First-principles data

crystal & symmetry & theory & density of states within about 0.4 eV of the Fermi energy [states/eV per atom] \\
\hline
LaNbInC & P6$_{3}$mc & GGA-PBE & 0.662 \\